Compound, Symmetry, Case, Theory, Cell volume per atom [Å^3/atom]
AgNiCoSb₄, "C2/m, No. 12", -1% (010) biaxial strain, PET-OMat-S (machine-learned potential), 20.8